r2SCAN predicts that Y2Sc5Ni2 in Cmce has a plasma frequency of 1.84 eV, a rms Fermi velocity of 1.80 ×10⁵ m/s, a resistivity times mean free path of 28.7 ×10⁻¹⁶ Ω m², a lowest plasma frequency of 1.34 eV, a highest plasma frequency of 2.10 eV and a resistivity times mean free path along best axis of 23.1 ×10⁻¹⁶ Ω m².

r2SCAN gives Ca3Al2TiSi3O13F2 in P-1 a distance to the next valence band of 0.01 eV.

r2SCAN gives Ag6(TeO6)(O2) in R-3 a magnetic moment of 0.00 μB per atom.

r2SCAN predicts that iridium-193 Mössbauer spectra of Th2RuIr3Si4 in P-4m2 has a mean isomer shift against Ir metal of 0.89 mm/s.

r2SCAN gives Sc4SiAsS2 in P2/m an electrons per atom (filled shells, Sc 3d) of 1.8, a band centre from the Fermi level (filled shells, Sc 3d) of -3.09 eV, an electrons per atom (filled shells, Si 3p) of 3.4, a band centre from the Fermi level (filled shells, Si 3p) of -2.08 eV, an electrons per atom (filled shells, As 4s) of 1.6 and a band centre from the Fermi level (filled shells, As 4s) of -11.45 eV.

r2SCAN gives Mg2AgAl3 in P63/mmc a colour CIELAB (L*) of 90, a colour CIELAB (a*) of 1, a colour CIELAB (b*) of 0.00 and a colour CIELAB (C*) of 1.

r2SCAN gives Pt2As in P6_3/mmc a formation energy of -0.28 eV per atom.

r²SCAN+U predicts that K2Mn3V2O8(CO3) in P63/m has an electron density of states mass of 13 m_e, an effective density of conduction states at 300 K of 1.2e+21 per cm³, a distance to the next conduction band of its spin of 0.01 eV, a hole mass of 4.8 m_e, a hole density of states mass of 4.9 m_e and an effective density of valence states at 300 K of 2.7e+20 per cm³.

r2SCAN predicts that NaCuPtO4 in Imma has a volume of 11.7 Å³ per atom.

r²SCAN+rVV10 gives KGdSiS4 in P21 a volume of 24.4 Å³ per atom.

r2SCAN gives Bi4MnFe3O12 in P1 a mean spins with what they induce (Mn) of 3.78 μB.

r2SCAN gives Fr3AgF4 in Immm a hole mass (along c) of 37 m_e.